Calculated properties

Compound  Symmetry  Theory  Bulk modulus K [GPa]
Nb₈V  I4/mmm  GFN1-xTB (tight binding)  109
CdZr₂Al  P4/mmm  PBEsol  102
Cu₂Si  Immm  PET-OMat-S (machine-learned potential)  131
Zn₄InHg₃Al₄  I4mm  PET-OMAD-S (machine-learned potential)  62
CaIr₂SiPb  I4mm  HSE12s  105
Ca2TaNO3  Cmcm  SevenNet-0 (machine-learned potential)  124
Cd₂Zn₃S₃Se₂  R3m  Stillinger-Weber (force field)  74
MgB₂SiO₆  R-3  PBEsol  172
Ba₂Sr₂As₂O  I4/mmm  PBEsol  48
K₆O₂Se  P-31m  PBEsol  17
YSc₃C₂S₂  P3m1  PBEsol  128
WMoRu  P4/nmm  SevenNet-l3i5 (machine-learned potential)  270
Ba₃HgN₂O  P4/mmm  SevenNet-0 (machine-learned potential)  51
Cd₄S₂SeTe  C2/m  PET-OMat-S (machine-learned potential)  58
Hf3TiBi2P2  P3m1  SevenNet-l3i5 (machine-learned potential)  102
YAuZnIn  F-43m  PBEsol  91
MgIr₄Zn₂Ga  P4/mmm  MACE-MPA-0 (machine-learned potential)  192
BaSr₂S₃  P-3m1  PET-OMAD-S (machine-learned potential)  47
Cr₃Co₆InGa₂  Immm  PBEsol  216
Hf₂V₂C₃N  Pmmm  PET-OMat-S (machine-learned potential)  246
TiAg₂Sb  P4/mmm  HISS  105
RuAl₃  Pm-3n  PET-OMAD-S (machine-learned potential)  144
Pt₄AuCu  P4/mmm  PBEsol  245
WNbCu₃Al₃  P4mm  PET-OMAD-S (machine-learned potential)  149